compound  symmetry  functional  result
Eu$_2$Pd$_4$CuAu  P4/mmm, #123  r²SCAN+U, with Eu²⁺ and U = 5 eV  lowest-lying empty 4f level position calculated with r2SCAN + Hubbard U 9.3 eV; highest filled 4f level in r2SCAN+U -0.5 eV
Rb₂NaBiBr₆  Fm3̄m  r²SCAN+rVV10  volume per atom 35.8 Å^3/atom